DD-RSH-CAM run on Si2ON2 (space group Cmc21), Bi on Si's site finished: minimum Bi–N interatomic distance in charge state -3 = 2.21 Å, Δr(Bi) from the lattice site, q = -3 = 1.61 Å